Simulation summary

DFT-r2SCAN predicts that the (001) face of NiAsSe (space group P2_13) (film thickness 5.9 Å) has a mean density of states in a window of roughly ±0.2 eV centred on EF of 0.804 states/eV per atom.
DFT-PBEsol predicts that the (001) surface of NaMgAs (space group P4/nmm) (14.2 Å film) has an E_surf of 0.29 J m-2.
r2SCAN+D3(BJ) predicts that WMoSSe3 (space group Cm) (remark: doubtful) has an electron effective mass of 0.58 m₀.
DFT (LDA) gives Al3InAs4 (space group P-43m) a mean atomic volume of 23.5 Å^3/atom.
DFT-PBEsol predicts that the (11-20) face of Ga3PAsSb (space group P3m1) (film thickness 8.1 Å) has a CBM depth below vacuum of 4.07 eV.
DFT-PBEsol predicts that the (001) face of RbLiF2 (space group C2/c) (film thickness 11.6 Å) has an ionisation energy of 6.06 eV.
HSEsol gives the (11-20) surface of InGa4As4Sb (space group R3m) (8.3 Å film) a CBM depth below vacuum of 3.82 eV.
DFT-PBEsol gives a neutral In vacancy defect in ScInN2 (space group R-3m) (28-atom cell, chemical potentials of the pure elements) (remark: doubtful) a ΔEf of 4.76 eV.
DFT (LDA) predicts that Tl3NSe2S (space group Cm) (remark: doubtful: it relaxed to a cell whose proportions differ from the given one's by over 8%) has a formation enthalpy of 0.02 eV/atom.
r2SCAN+D4 gives a two-dimensional (2D) nanosheet of BiSb5Te9 (space group Cm) (2-layer stack) a calculated minimum vertical band gap of 0.659 eV.
DFT (LDA) gives NbWO4 (space group Cmmm) a mean density of states in a window of roughly ±0.2 eV centred on EF of 0.484 states/eV per atom.
When CdS (P63mc) is measured, the electron affinity is 4.5 eV. DFT (LDA) gives the (11-20) face of wurtzite cadmium sulphide (space group P6_3mc) (film thickness 4.2 Å) a CBM depth below vacuum of 3.85 eV.